W₅Mo₂N₇ (tungsten molybdenum nitride) (space group P6̄m2), at 4 gigapascals | DFT-r2SCAN | density of states within about 0.4 eV of the Fermi energy 0.507 states/eV per atom
Nb₈Ni₂SnSi (niobium nickel tin silicide) (space group P422), +2.25% (110) biaxial strain, out-of-plane dimension fixed | vdW-DF | density of states within about 0.4 eV of the Fermi energy 0.944 states/eV per atom
CuInSiO₄ (space group I2₁2₁2₁), at 3 gigapascals | DFT (LDA) | density of states within about 0.4 eV of the Fermi energy 0.305 states/eV per atom
W₂MoVS₈ (tungsten molybdenum vanadium sulfide) (space group Pmm2), biaxially strained by -3% in the (010) plane | PBE+D3(BJ) | density of states within about 0.4 eV of the Fermi energy 0.250 states/eV per atom | ΔE vs. the undeformed cell 29.07 meV atom⁻¹ | mean in-plane stress σ∥ (positive = tensile) -9.352 GPa
Ni10Zn3Si3 (space group Amm2), +0.75% biaxial strain in the (010) plane | DFT-PBEsol | density of states within about 0.4 eV of the Fermi energy 0.518 states/eV per atom | ΔE vs. the undeformed cell 0.502 meV atom⁻¹ | mean in-plane stress σ∥ (positive = tensile) 1.007 GPa
Pt₁₀HgPbSi₂ (platinum mercury lead silicide) (space group Pmmm) | DFT (LDA) | density of states within about 0.4 eV of the Fermi energy 0.431 states/eV per atom
MoSeO₄ (space group P2/m) | DFT-PBE | density of states within about 0.4 eV of the Fermi energy 0.367 states/eV per atom | largest local magnetic moment (spin contribution) 0.783 μ_B
TiRu₃O₈ (titanium ruthenium oxide) (space group Immm), biaxially strained by +1.6% in the (001) plane | DFT-PBE | density of states within about 0.4 eV of the Fermi energy 0.676 states/eV per atom | ΔE vs. the undeformed cell 8.483 meV atom⁻¹ | mean in-plane stress σ∥ (positive = tensile) 7.942 GPa
orthorhombic SrRuO₃, biaxially strained by +2.4% in the (100) plane | WC | density of states within about 0.4 eV of the Fermi energy 0.851 states/eV per atom
TaW₃Si₈ (tantalum tungsten silicide) (space group I4/mmm), uniaxially strained by +1% along [001] | DFT-PBEsol | density of states within about 0.4 eV of the Fermi energy 0.233 states/eV per atom
Sn₅Cu₃O₈ (tin copper oxide) (space group P4mm), biaxially strained by -0.75% in the (001) plane | rev-vdW-DF2 | density of states within about 0.4 eV of the Fermi energy 0.264 states/eV per atom | ΔE vs. the undeformed cell 1.316 meV atom⁻¹ | mean in-plane stress σ∥ (positive = tensile) -1.540 GPa
LuVCd (space group Fmm2) | DFT-PBEsol | density of states within about 0.4 eV of the Fermi energy 0.681 states/eV per atom | largest local magnetic moment (spin contribution) 2.369 μ_B
V₂WTiO₈ (vanadium tungsten titanium oxide) (space group Pm) | revTPSS | density of states within about 0.4 eV of the Fermi energy 0.335 states/eV per atom | spin polarisation near the Fermi level 71.07 % | largest local magnetic moment (spin contribution) 1.533 μ_B
LiCuZr4Sb6 (space group I-42m), -1% uniaxial strain along [110] | DFT-PBEsol | density of states within about 0.4 eV of the Fermi energy 0.559 states/eV per atom | applied uniaxial stress (σ > 0 for tension) -0.680 GPa
CoNi₃Si₈ (cobalt nickel silicide) (space group Pmmm) | DFT-PBEsol | density of states within about 0.4 eV of the Fermi energy 0.214 states/eV per atom
LuBa₂Cu₃O₆ (lutetium barium copper oxide) (space group P4/mmm), -2.4% (001) biaxial strain, out-of-plane dimension fixed | DFT-r2SCAN (remark: doubtful: the average over energy may be far from the value at the Fermi level itself, and can even change the other way) | density of states within about 0.4 eV of the Fermi energy 0.181 states/eV per atom
HfZrTa₂O₈ (hafnium zirconium tantalum oxide) (space group Pm) | DFT-PBEsol | density of states within about 0.4 eV of the Fermi energy 0.390 states/eV per atom
intermetallic Ti₂Rh₅Cu₂Al₅ (space group P4mm) | DFT-PBEsol | density of states within about 0.4 eV of the Fermi energy 0.496 states/eV per atom | spin polarisation near the Fermi level 1.47 %
VCo₂NiSi₂ (vanadium cobalt nickel silicide) (space group Pmc2₁), biaxially strained by +2.4% in the (001) plane | revPBE | density of states within about 0.4 eV of the Fermi energy 0.925 states/eV per atom | spin polarisation near the Fermi level 16.75 % | largest local magnetic moment (spin contribution) 0.981 μ_B
FeNiB (iron nickel boride) (space group Amm2) | DFT-PBE | density of states within about 0.4 eV of the Fermi energy 0.820 states/eV per atom | spin polarisation near the Fermi level -31.07 % | largest local magnetic moment (spin contribution) 1.896 μ_B
CoNiCuAl3 (space group Pm) | DFT-PBEsol | density of states within about 0.4 eV of the Fermi energy 0.428 states/eV per atom | spin polarisation near the Fermi level -4.72 % | largest local magnetic moment (spin contribution) 0.374 μ_B
Co2ZnO3 (space group C2/m), no spin | vdW-DF-cx | density of states within about 0.4 eV of the Fermi energy 1.093 states/eV per atom | total energy with respect to the ferromagnetically initialised solution 303.2 meV per Co atom
TaNb₂WC₂ (tantalum niobium tungsten carbide) (space group P3m1), P3m1 configuration, 30% heteroatomic pairs | DFT-PBE | density of states within about 0.4 eV of the Fermi energy 0.392 states/eV per atom | E_rel (reference: P3m1 ordering, 40% unlike pairs) 1.983 meV atom⁻¹
intermetallic Ti₂RuAl₃ (space group I4̄m2), biaxially strained by +2.4% in the (001) plane | DFT-PBEsol | density of states within about 0.4 eV of the Fermi energy 0.580 states/eV per atom | ΔE vs. the undeformed cell 8.638 meV atom⁻¹ | mean in-plane stress σ∥ (positive = tensile) 3.993 GPa